DFT results

Within PBEsol, a film with its surfaces parallel to the (0001) planes of silicon nitride (with a thickness of about 7 Å) is found to have a unit cell dimension a of 7.627 Å, a mean nearest-neighbour (NN) spacing of 1.681 Å and a height difference Δz between the highest and lowest atoms of 6.395 Å.
An isolated sheet of InTaP2Br2 was studied in PBE, where its unit cell dimension a equals 3.736 Å, its b-axis lattice constant equals 6.886 Å, its mean nearest-neighbour (NN) spacing equals 2.558 Å, its height difference Δz between the highest and lowest atoms equals 3.182 Å and its Ta–neighbour distance averaged over the 3 closest atoms equals 2.408 Å.